First-principles data

| Crystal | Symmetry | System | Functional | Remark | Result |
|---|---|---|---|---|---|
| alumina | R-3c, No. 167 | corundum phase, under uniaxial tensile stress in the [0001] direction | r²SCAN | - | lateral strain in the [2-1-10] direction at 1% elongation -0.2 %; lateral strain in the [2-1-10] direction at 2.5% elongation -0.4 %; lateral strain in the [2-1-10] direction at 5% elongation -0.8 %; lateral strain in the [2-1-10] direction at 7.5% elongation -1.1 %; lateral strain in the [2-1-10] direction at 10% elongation -1.3 %; lateral strain in the [2-1-10] direction at 12.5% elongation -1.6 % |
| gaseous Hf(NEt2)2 | - | name: bis(diethylamido)hafnium | ωB97M-V//ωB97X-D3(BJ) | - | ΔE_relax (cation, neutral geometry → rearranged cation geometry) -0.77 eV |
| an isolated pair of neutral Ne and Xe atoms | - | lowest electronic state found, relative to the separate atoms | scalar-relativistic Hartree-Fock | the same calculation in r2SCAN missed its lab check on noble gases' repulsion below 80 eV | interatomic potential energy U(r) at r = 1.1 Å 63.88 eV; interatomic potential energy U(r) at r = 1.2 Å 43.41 eV; interatomic potential energy U(r) at r = 1.3 Å 30.66 eV; interatomic potential energy U(r) at r = 1.4 Å 22.36 eV; interatomic potential energy U(r) at r = 1.5 Å 16.64 eV; interatomic potential energy U(r) at r = 1.6 Å 12.48 eV |
| reaction CH3C(CH2)(O)C(CH)CH2* + O* → CH3C(CH)(O)C(CH)CH2* + OH* on the Ru(10-11) surface | - | - | harmonic transition-state theory on rev-vdW-DF2 | this method missed its lab check on barriers | 200 °C forward rate constant per site at unit coverages, log10(k/s⁻¹) -2.3; 300 °C forward rate constant per site at unit coverages, log10(k/s⁻¹) 0.4; 400 °C forward rate constant per site at unit coverages, log10(k/s⁻¹) 2.3; lg(k_rev/s⁻¹) at 300 °C, site-normalised, unit coverages 5.0 |
| a-Ta2O5 slab with 4.7 surface OH per nm² | - | reaction HfCp(NMe2)3 → Hf(C5H5)(NMe2)2* + NMe2* (HfCp(NMe2)3 = (cyclopentadienyl)tris(dimethylamido)hafnium), at a gas pressure of 10 Pa, in a 1.27 nm² simulation cell | transition-state theory on optB88-vdW//r2SCAN+rVV10 | r2SCAN+rVV10 missed its lab check on sticking probabilities; one patch of a glass that a learned potential made; the product can fall back, so it assumes a further step that takes 1 s; the slab has a lower form; with estimated vibrations | log10 of the net rate per site in s⁻¹ at 150 °C, ignoring competing reactions 1.9; log10 of the net rate per site in s⁻¹ at 250 °C, ignoring competing reactions 1.3; log10 of the net rate per site in s⁻¹ at 350 °C, ignoring competing reactions -1.5; log10 of the net rate per site in s⁻¹ at 450 °C, ignoring competing reactions -3.7 |
| IrAl | Pm-3m, No. 221 | freestanding 0.49-nm-diameter nanowire oriented along the [110] direction, periodic Al3Ir3 cell of 6 atoms, current parallel to the wire, at 300 K | PBEsol on rescaled r2SCAN geometries | not checked against measurements; functionals differ widely on its moments; its moments gain little, and may vanish with more k-points | G_ball (ΔE_F = -0.2 eV) 1.78 G₀; G_ball (ΔE_F = -0.1 eV) 2.07 G₀; G_ball (ΔE_F = +0.1 eV) 2.88 G₀; G_ball (ΔE_F = +0.2 eV) 2.98 G₀ |
| Sc-substituted Pbca ZrO2 (antipolar orthorhombic), Sc/(all cations) = 6.25%, compensating O vacancy site fraction = 1.56% | - | lattice-matched to the polar phase's (001) plane under +3% biaxial strain, own minimum-energy orientation, cation disorder from a single Zr30Sc2O63 SQS | r2SCAN+rVV10 | not checked against measurements | energy relative to the polar orthorhombic Pca2_1 film -24.1 meV per formula unit |
| 3-layer stack of H-MoTe2 in AbA BcB CaC stacking | - | anions in capital letters, lowest plane first, gate-doped equally from both sides, carrier distribution at 300 K, atoms not allowed to move | rev-vdW-DF2 | not checked against measurements | fraction of carriers in layer 1 from the bottom at a hole density of 0.3×10¹³ cm⁻² 0.08; fraction of carriers in layer 2 from the bottom at a hole density of 0.3×10¹³ cm⁻² 0.44; fraction of carriers in layer 3 from the bottom at a hole density of 0.3×10¹³ cm⁻² 0.48; share of the conduction electrons in layer 1 from the bottom at n_2D = 0.3×10¹³ cm⁻² 0.41; share of the conduction electrons in layer 2 from the bottom at n_2D = 0.3×10¹³ cm⁻² 0.44; share of the conduction electrons in layer 3 from the bottom at n_2D = 0.3×10¹³ cm⁻² 0.15 |
| nickel adatom on the mixed aluminum–nickel termination of CsCl-type NiAl(110) | - | unreconstructed surface | RPBE + transition-state theory with r2SCAN vibrations | the same calculation in r2SCAN missed its lab check on pure metals' adatoms | log10 of the defect diffusion coefficient in cm²/s at 300 °C perpendicular to [001] -5.6; log₁₀ δD (surface mass transport, cm³/s, 100 °C, across [001], stoichiometric) -32.5; log₁₀ δD (surface mass transport, cm³/s, 300 °C, across [001], stoichiometric) -24.6; log₁₀ δD (surface mass transport, cm³/s, 400 °C, across [001], stoichiometric) -22.4 |
| gas-phase dissociative ionization e⁻ + pyrrolidine → NC4H8⁺ (rearranged) + H + 2 e⁻ | - | - | ωB97M-V//ωB97X-D3(BJ) | - | minimum energy thermochemically required for the reaction at 0 K 9.02 eV |
| a parallel bilayer of PtSe2 on GaSe in AbbA AbC stacking | - | sites lettered from the bottom, anions in capitals, strained to a common lattice | HSE06-D3(BJ) on r2SCAN+rVV10 geometries | not checked against measurements | electrostatic potential of the top vacuum region relative to the bottom one -50.9 mV |
| a-HfO2 slab with 6.7 surface OH per nm² | - | tetrakis(dimethylamido)hafnium adsorbed on a full inhibitor layer of methanethiol (bound by MeSH + OH* → CH3S* + H2O; 3.3 per nm²), at a gas pressure of 10 Pa, in a 1.19 nm² simulation cell | transition-state theory on HSE06-D3(BJ)//r2SCAN+rVV10 | not checked against measurements; one patch of a glass that a learned potential made; with estimated vibrations | common logarithm of the fraction of sites occupied by the intact molecule at equilibrium at 250 °C, disregarding reactions -10.1 |
| WZ Al0.67Sc0.33N(0001) between Zr-terminated ZrB2(0001) plates with no voltage across them | - | film thickness: 8 cation planes, alloy order: zigzag minority-cation chains, electrodes: AlB2-type ZrB2 strained to the film, interfaces: abrupt, single domain | r2SCAN+rVV10 | not checked against measurements; carriers spilled into the film in r2SCAN+rVV10, so barriers and fields reflect a pinned band edge, not the interface | polarisation perpendicular to the film for its central atomic structure at E = 0, relative to the h-BN-like layered phase 114.5 μC/cm2; dielectric displacement at the film centre 118.9 μC/cm2 |
| unimolecular gas-phase decomposition of AgCl(NH3) to AgCl + NH3 | - | - | ωB97M-V//ωB97X-D3(BJ) | not checked against measurements | dissociation energy at 0 K 1.20 eV |
| CF3 adsorbed on Si0.5Ge0.5(100)-(2×1), with one H on each dimer atom | - | coverage 0.82 per nm², reacted: CHF3 (with H from the surface, unbound) | rev-vdW-DF2//r2SCAN+rVV10 | not checked against measurements; one random arrangement of the alloy; other products may be lower | energy of reactive adsorption from the gas phase, negative for exothermic adsorption -1.75 eV |
| AlH adsorbed on Rh(111) | - | - | r2SCAN+rVV10//rev-vdW-DF2 | the same calculation in rev-vdW-DF2 missed its lab check; the slab's lower magnetic state isn't used | formation energy with respect to solid Al and gas-phase H2 -1.49 eV |
| polar Pca2₁ phase of Hf0.5Zr0.5O2 with 12.5 cat.% Gd and compensating vacancies on 3.12% of O sites | - | film orientation (001), biaxial strain +2%, alloy model: one Hf14Zr14Gd4O62 SQS, domain state: single, tensor axes: 1 = long axis, 3 = P direction from the fluorite reference | DFT-LDA | not checked against measurements | elastic constant C11 291 GPa; elastic constant C22 353 GPa; elastic constant C33 343 GPa; elastic constant C23 119 GPa; elastic constant C13 108 GPa; elastic constant C12 107 GPa |
| hydrogen interstitial (H_i) in a-In-Ga-Zn-O with In:Ga:Zn = 3:2:1 | - | averaged over 7 sites, each with 2 In neighbours | HSE | a learned potential made the glass; probably too shallow; leaves out levels buried in the valence band | filled Kohn-Sham defect level of H relative to the conduction band minimum (CBM) in the -1 charge state -1.94 eV |
| adatom of Au on free-standing puckered monolayer SnSe | - | - | rev-vdW-DF2 | not checked against measurements | E_form (neutral, fcc Au reference) 1.70 eV |
| OH on an initially clean (110) surface of RuAl | - | associative (non-dissociative) adsorption at 1.00 nm⁻² | RPBE | - | shortest O_ads–Al_surf bond distance 1.85 angstrom |
| gas-phase reaction BMe2(OCH2CF3) → BMe2 + OCH2CF3 | - | - | a collision-limit estimate on CCSD(T)//PBE0-D3(BJ) | not checked against measurements | log₁₀ of the upper-bound high-pressure-limit rate coefficient in s⁻¹ at 200 °C -44.0; log₁₀ of the upper-bound high-pressure-limit rate coefficient in s⁻¹ at 300 °C -32.7; log₁₀ of the upper-bound high-pressure-limit rate coefficient in s⁻¹ at 400 °C -24.8 |
| monoclinic ZrO2 | P21/c | interstitial Zr, in its lowest form at each charge | r²SCAN | not checked against measurements | V_rel (q = +2, E_F = VBM) 16.1 Å^3; relaxation volume in charge state +2 with the Fermi level at the conduction band minimum 16.4 Å^3; dE_f/dε_∥ ((001) biaxial strain, tension positive, charge state +2, E_F = E_VBM) -151 meV/%; first derivative of the defect formation energy with respect to tensile strain, [100] uniaxial stress, q = +2, Fermi level pinned at the top of the valence band -10 meV/% |
| halfway point of the 1/2[1-11](110) slip path in a random bcc W0.25Mo0.75 alloy | - | no solute redistribution | RPBE on r2SCAN geometries | not checked against measurements | generalized stacking-fault energy γ_GSF 1465 mJ/m² |
| ZrCl4 + Zn(C2H5)2 → Zr(C2H5)Cl3 + Zn(C2H5)Cl (gas-phase ligand exchange) | - | - | transition-state theory with Eckart tunneling on PBE0-D3(BJ)//ωB97X-D3(BJ) | not checked against measurements; overstated, as the saddle lies below the reactants | log₁₀ of the rate coefficient in cm³ molecule⁻¹ s⁻¹ at 100 °C in the high-pressure limit -13.2; log₁₀ of the rate coefficient in cm³ molecule⁻¹ s⁻¹ at 200 °C in the high-pressure limit -13.7; log₁₀ of the rate coefficient in cm³ molecule⁻¹ s⁻¹ at 300 °C in the high-pressure limit -14.0; log₁₀ of the rate coefficient in cm³ molecule⁻¹ s⁻¹ at 400 °C in the high-pressure limit -14.1 |
| adsorbed PF3 on Pt(111) | - | - | detailed balance with unit sticking on RPBE//rev-vdW-DF2 | the same calculation in rev-vdW-DF2 missed its lab check on binding energies | log10 of the desorption rate constant in s⁻¹ at 200 °C 6.2; log10 of the desorption rate constant in s⁻¹ at 300 °C 8.0; log10 of the desorption rate constant in s⁻¹ at 400 °C 9.2 |
| gaseous InCl(NMe2) | - | name: chloro(dimethylamido)indium | ωB97X-D3(BJ) | - | In–Cl separation 2.443 angstrom; In–N separation 2.712 angstrom; θ(Cl–In–N) 85 degrees |
| (101) surface of α-cristobalite SiO2 with 4.9 Q³ silanols/nm² | - | band of the O-Si stretch of SiH3 bonded to O (mixed with the Si-O stretch of O bonded to Hf and Si; symmetric Hf-O stretch of O bonded to Hf and Si; one mode per cell) at the reacting site after the step Hf-O-H* + SiH3(NiPr2) → Hf-O-SiH3* + HNiPr2 (earlier: HfCl4 binds at O-H and loses Cl as HCl, then H2O replaces the grafted group's Cl with OH, releasing HCl (three times)), cell covering 1.6 square nanometres | rev-vdW-DF2 | not checked against measurements; the product may have lower forms | infrared intensity per cell for polarization perpendicular to the surface 9.9 km/mol |
| iridium | Fm-3m, No. 225 | one phosphorus atom captured by a single vacancy, vacancy creation plus P insertion beside 12 Ir, PH3 dissociating to supply P and give off H2 | r2SCAN+rVV10 on rescaled r2SCAN geometries | not checked against measurements | heat of solution without zero-point correction 1.13 eV; ZPE-corrected solution energy (ZPE from r2SCAN) 0.92 eV |
| single Fe atom on freestanding monolayer 1H-WSe2 with one W and its six coordinating Se atoms removed | - | as adsorbed | r2SCAN+rVV10 | this method missed its lab check | vertical distance from the sheet midplane 0.00 angstrom |
| zinc-blende InP | F-43m | interstitial H, net spin 1 μB at charge 0 and 0 μB at charge -1, in a metastable form at charge 0 | HISS + one-dimensional multiphonon theory with HSE06 coupling | one charge is never the lowest (negative U); such values missed their lab check badly, and real capture can be far faster | direct multiphonon electron capture cross-section at room temperature, charge state 0 1.1e-16 cm² |
| amorphous InGaZnO4 of low density (5.53 g/cm³) | - | H atom (neighbours Ga at 1.62 Å (which has 3 O), Zn at 1.72 Å (3 O); nearest O at 2.67 and 2.68 Å) at an O vacancy holding one H (charge -1; as H on metal; the missing O was bonded to 1 In, 1 Ga and 2 Zn; nearest metals Ga at 1.9 Å, Zn at 2.0 Å, In at 2.2 Å, Zn at 2.7 Å and Ga at 3.5 Å) | HSE06 on r2SCAN geometries | such values missed their lab check, which had only other elements; a learned potential made the glass; it may ionize in a larger cell; metals trap two of the electrons, and in HSE06 such forms are almost never as stable as charge +1 | ²H C_Q 0.088 MHz; asymmetry parameter η of the electric field gradient tensor 0.20 |
| Si(100)-(2×1), with one H on each dimer atom | - | reaction Si-H* + ZrCl4 → Si-Cl* + ZrHCl3 (ligand's swap with surface hydrogen), 1.18 nm² cell | transition-state theory on HSE06-D3(BJ)//r2SCAN+rVV10 | not checked against measurements; the products lie above the transition state | log10 of the barrier-crossing rate in s⁻¹ per vacant site from the gas phase at 100 °C and 1 Torr -5.4; log10 of the barrier-crossing rate in s⁻¹ per vacant site from the gas phase at 200 °C and 1 Torr -4.1; log10 of the barrier-crossing rate in s⁻¹ per vacant site from the gas phase at 300 °C and 1 Torr -3.2; log10 of the barrier-crossing rate in s⁻¹ per vacant site from the gas phase at 400 °C and 1 Torr -2.6; log10 k for the surface reaction of the adsorbed reactant (k in s⁻¹, 100 °C) -2.4; log10 k for the surface reaction of the adsorbed reactant (k in s⁻¹, 200 °C) 0.7 |